Simulation summary

| Formula | Space group | System | Method | Remark | Energy of formation [eV] |
|---|---|---|---|---|---|
| BiSb3Te6 | Cm | neutral Te vacancy (next to 2 Bi), 30-atom cell, from the pure elements | r2SCAN+D3(BJ) | - | 1.31 |
| MgO2Zn | P3m1 | neutral V(Zn), referenced to the elemental phases, 36 atoms per supercell, biaxial ε∥ = +1.5% in (0001) | PBEsol | doubtful: it includes the strain energy of another functional's geometry | 6.20 |
| BaN8OSi6 | Imm2 | neutral Si(i), 32-atom supercell, referenced to the pure elements | PBEsol | doubtful: the cell isn't fully relaxed | 4.14 |
| AlBr4Cs | Pnma | neutral Br(i), 24-atom supercell, referenced to the pure elements | PBEsol | - | 0.33 |
| wurtzite GaAs | P63mc | neutral Ga-on-As antisite, 36-atom cell, As-rich | PET-OMat-S+D3(BJ) (machine-learned potential) | - | 2.47 |
| La3O6Y | P3m1 | neutral V(La) (site 1 of 3), 40-atom supercell, referenced to the pure elements | SevenNet-l3i5 (machine-learned potential) | - | 11.59 |
| AlGa5Sb6 | P3m1 | neutral V(Sb) (site 1 of 6), 36-atom supercell, referenced to the pure elements | PBE+D4 | doubtful: it includes the strain energy of another functional's geometry | 3.02 |
| BN | P-6m2 | neutral V(N) (site 2 of 2), 48-site supercell, μ_B at the B-rich limit | PBE | doubtful: it includes the strain energy of another functional's geometry | 5.20 |
| orthorhombic Li2NiO2 | - | neutral V(O), 45-atom supercell, referenced to the pure elements | PBEsol | - | 3.85 |
| AlGaMn2Sn2 | P4mm | neutral V(Ga), 24-atom supercell, referenced to the pure elements | SevenNet-l3i5 (machine-learned potential) | - | 1.03 |
| CoFe9Pt2 | P2/m | neutral V(Pt), 24-atom supercell, referenced to the pure elements | PBEsol | - | 2.16 |
| Hf3O8Zr | Pmm2 | neutral Cu(i), 24-atom supercell, referenced to the pure elements | MACE-MPA-0 (machine-learned potential) | - | 4.43 |
| zinc-blende OZn | - | neutral V(O), 32-site supercell, μ_O at the O-rich limit | MACE-MPA-0 (machine-learned potential) | - | 4.26 |
| C2HfN3Zr4 | Cm | neutral V(Zr) (site 1 of 4), 30-atom supercell, referenced to the pure elements | r2SCAN+rVV10 | - | 5.42 |
| MoS2Se2V | P3m1 | neutral Vac(Se) (next to 3 Mo), 24-atom supercell, referenced to the pure elements | PET-OMat-S (machine-learned potential) | doubtful: it includes the strain energy of another functional's geometry | 2.45 |
| B4ReRu | P-6m2 | neutral V(Ru), 24-atom supercell, referenced to the pure elements | r2SCAN | - | 4.09 |
| Al2AsGa3Sb4 | Imm2 | neutral V(Sb) (site 1 of 4), 50-atom supercell, referenced to the pure elements | r2SCAN | - | 3.40 |
| normal spinel Mg2O4Ti | - | neutral Mg(Ti), 28-atom supercell, referenced to the pure elements | PW91 | doubtful: it includes the strain energy of another functional's geometry | 6.88 |
| sulvanite-type Cu3Se4Ta | - | neutral V(Ta), 32-atom supercell, referenced to the pure elements | r2SCAN | - | 5.43 |
| ilmenite NaNbO3 | - | neutral O(i), 40-atom supercell, referenced to the pure elements | RPBE | doubtful: it includes the strain energy of another functional's geometry | 1.53 |
| ClCs | Cmmm | neutral V(Cl), in-plane strain: -3% biaxial, plane: (110), cell size: 32 atoms, μ_Cl at the Cl-rich limit | PBE | doubtful: it includes the strain energy of another functional's geometry | 4.29 |
| Ni6MnO8 | R-3m | neutral Ni vacancy (site 2 of 2), 30-atom cell, from the pure elements | PBE | doubtful | -0.46 |
| AsIn6Sb5 | P-4m2 | neutral V(In) (site 1 of 3), 24-atom supercell, referenced to the pure elements | MACE-MPA-0 (machine-learned potential) | - | 2.00 |
| HfSnS2Se2 | P2/m | neutral Se vacancy, under +0.5% of biaxial strain in the (100) plane, 24-atom cell, from the pure elements | PBE+D3(BJ) | - | 1.19 |
| ScTiCo4 | F-43m | neutral Ti vacancy, 24-atom cell, from the pure elements | PBE | doubtful | 2.27 |
| Br3Zr | P63/mcm | neutral V(Zr), 24-site supercell, μ_Zr at the Zr-rich limit | MACE-MPA-0 (machine-learned potential) | doubtful: it includes the strain energy of another functional's geometry | 1.24 |
| Sr2HfTiO6 | I4/m | neutral Hf vacancy, 40-atom cell, from the pure elements | PBEsol | - | 16.23 |
| GeIn6N8Zn | P3m1 | neutral V(N) (site 3 of 4), 32-atom supercell, referenced to the pure elements | PBE | - | 0.69 |
| CuP2 | P21/c | neutral Cu interstitial, 24-atom cell, P-rich | PBE+D3(BJ) | doubtful: it includes the strain energy of another functional's geometry | 1.66 |
| low cristobalite (O2Si) | - | neutral V(Si), 24-site supercell, μ_O at the O-rich limit | PBEsol | - | 7.38 |
| GaInPSb | R3m | neutral P(Sb), 28-atom supercell, referenced to the pure elements | r2SCAN+SOC | doubtful: it includes the strain energy of another functional's geometry | -0.50 |
| Mo2Se8TaW | Pmm2 | neutral Ta(Mo) (site 2 of 2), 24-atom supercell, referenced to the pure elements | optB88-vdW | doubtful: it includes the strain energy of another functional's geometry | -0.27 |